Computed values

- Ca2Pt9Ga6 (space group P6/mmm): r2SCAN calculated fundamental gap including spin–orbit effects 0.00 eV
- TiNb2Ir (space group Ama2): r2SCAN calculated fundamental gap including spin–orbit effects 0.00 eV
- LiIrB (space group Fddd): r2SCAN calculated fundamental gap including spin–orbit effects 0.00 eV
- PtAs2 (platinum diarsenide) (space group Pnnm): HSE06 calculated fundamental gap including spin–orbit effects 0.00 eV [observed: PtAs2 (Pa-3): band gap 0.8 eV (thermal gap)]
- CaLa2SnC (space group P4/mmm): r2SCAN calculated fundamental gap including spin–orbit effects 0.00 eV
- Ag4Au7Ge (space group P-1): r2SCAN calculated fundamental gap including spin–orbit effects 0.00 eV
- Pd4BiP (space group P2_1/m): r2SCAN calculated fundamental gap including spin–orbit effects 0.00 eV
- Mo3Te4S2 (space group P3m1): HSE06 calculated fundamental gap including spin–orbit effects 0.00 eV
- Y4InN3 (space group P6_3/mmc): HSE06 calculated fundamental gap including spin–orbit effects 0.00 eV
- Ca2AgAu (space group P21/m): r2SCAN calculated fundamental gap including spin–orbit effects 0.00 eV
- ScHf2Pd3 (space group P4/mmm): r2SCAN calculated fundamental gap including spin–orbit effects 0.00 eV
- IrSb (space group P6_3/mmc): HSE06 calculated fundamental gap including spin–orbit effects 0.00 eV